Computed values

When a (001) film of Cu3NiPt2 (thickness ≈ 11 Å, indices referred to the ordered cell, Co substituted for the outermost Cu) is calculated with r²SCAN, the work function is 5.11 eV.

When a neutral Cu-on-Ta antisite (Cu(Ta)) (8-fold site) in CuRu4Ta3 (Pmmm) (32-atom supercell, referenced to the pure elements) is calculated with BEEF-vdW (remark: doubtful: it includes the strain energy of another functional's geometry), the E_f is 0.63 eV.

When a neutral Se vacancy (V(Se)) in CsGaSe2 (C2/c) (32-atom supercell, referenced to the pure elements) is calculated with r²SCAN, the E_f is 2.42 eV.

We ran DD-r²SCANH on P substituting for N (next to 1 S and 1 V) in VS2N3Cl2 (P-1) (16.7% P) and found that its calculated widest DOS gap near the Fermi level EF is 1.923 eV, its calculated HOMO-LUMO energy gap ΔEHL is 1.923 eV and its total spin magnetic moment of the cell is 2 μB.

We ran HSE06 on Y incorporated on the Yb sublattice (Y(Yb)) (9-fold site) in Ag3Yb5 (Fmmm) (1/20 substitution) (remark: doubtful: it includes the strain energy of another functional's geometry) and found that its substitutional energy is 0.06 eV.

When Zn incorporated on the Pt sublattice (Zn(Pt)) (next to 2 Pt, 4 Si, 4 Ti and 2 Zr) in Pt2Si2TiZr (Pmc21) (1/8 substitution) is calculated with OFR2, the density of electronic states g(E) within roughly 0.4 eV on either side of the Fermi level is 0.444 states/eV per atom.

When Ga incorporated on the Tl sublattice (Ga(Tl)) in KO2Tl (R-3m) (1/13 substitution) is calculated with LDA (remark: doubtful: it includes the strain energy of another functional's geometry), the substitutional energy is -2.38 eV.

When Sr incorporated on the Ba sublattice (Sr(Ba)) (8-fold site) in tribarium silicate (I4/mcm) (1/12 substitution) is calculated with HSE06, the calculated widest DOS gap near the Fermi level EF is 4.979 eV and the calculated HOMO-LUMO energy gap ΔEHL is 4.979 eV.

We ran HSE06 on a neutral Mg vacancy in MgPt3 (Pm-3m) (32-atom cell) and found that its density of electronic states g(E) within roughly 0.4 eV on either side of the Fermi level is 0.659 states/eV per atom.

When GeO8SiSn2 (I-4m2) is calculated with G0W0+BSE, the refractive index n at 589 nm with electron-hole interaction is 1.945.

When a (100)-oriented PtSSn surface (Pca21) (15.3-Å-thick slab) is calculated with HSE06, the calculated minimum direct band gap is 0.507 eV.

We ran LDA+U on AgCdGaTe4Zn (Pm) and found that its ΔH_mix relative to AgCd2GaTe4 (Pm) and AgZn2GaTe4 (Pm) is -1.368 meV per atom.

We ran LDA on Sn substituting for Zr in ZrGeO4 (C2/c) (1 in 4) and found that its calculated widest DOS gap near the Fermi level EF is 2.840 eV and its calculated HOMO-LUMO energy gap ΔEHL is 2.840 eV.

When a (010) film of CuTeY2 (~11 Å thick, indexed on the ordered crystal's axes) is calculated with vdW-DF, the calculated electronic band gap is 0.00 eV.

We ran PET-OMat-S (machine-learned potential) on MoCo2Al (Fm-3m) and found that its compression modulus is 179 GPa.

We ran rev-vdW-DF2 on a neutral Y vacancy (V(Y)) in AsPt5Y (P4/mmm) (supercell size: 28 atoms) and found that its density of electronic states g(E) within roughly 0.4 eV on either side of the Fermi level is 0.404 states/eV per atom.